RhCu2Al6 in I4/mmm, at 3 GPa by PBE -> theoretical band gap 0.00 eV
HfZr3O8 in Amm2 by WC -> theoretical smallest direct gap 4.197 eV
Fe1 Sb2 Sc6 in P-62m, No. 189, (0001) in-plane biaxial strain of -2% by PET-OMAD-S (machine-learned potential) -> energy relative to the unstrained cell 6.618 meV/atom, mean in-plane stress, positive in tension -2.530 GPa
Ir1 P1 S1 in Pmn2₁, No. 31 by r2SCAN+rVV10 -> theoretical band gap 1.46 eV
Ba1 Bi1 I1 O2 in Cmcm, No. 63 by PBEsol -> formation energy -1.95 eV/atom
Co4 Ge1 Si3 in R3, No. 146, +0.5% [0001] uniaxial strain by GFN1-xTB (tight binding) -> volume 11.6 Å³/atom
Na2EuCP2 in P21/c by PBE+U -> lattice constant a 6.762 Å, lattice constant b 10.26 Å, lattice constant c 8.663 Å, β of the conventional cell 107.1 °
Hf1 S4 Se4 Sn2 Zr1 in P3m1, No. 156 by LDA (remark: doubtful: it includes the strain energy of another functional's geometry) -> formation energy -0.98 eV/atom